According to r2SCAN+U, tetragonal Tl₃V₂F₇ (I4/mmm) has a formation enthalpy of -2.48 eV/atom. At the DFT-r2SCAN level, Ca2Ir4GeSi3 (P-4m2) shows a width of the photon-energy range with hyperbolic dispersion of 0.00 eV and an average interband ε₂ between 800 and 2500 nm of 37.